Computed values

Compound & System & Method & Remark & Core-level Hf 4f7/2 binding-energy shift (relative to the substrate's own line) [eV] \\
\hline
fluorinated m-HfO2(-111) at a coverage of 18.3 F atoms nm⁻² & surface Hf atom (bonded to 4 F and 4 O; 2.2 Å below the adsorbate-free surface's top heavy atom; one of 2 alike) beside intact adsorbed pyridine, surface coverage 0.76 nm⁻² & PBEsol ΔSCF on r²SCAN+rVV10 geometries & its lab check passed, but had no case like this; the surface is metastable, as it has a lower form; a bond of the surface opens; less sure for a transition metal in a compound & 0.87 \\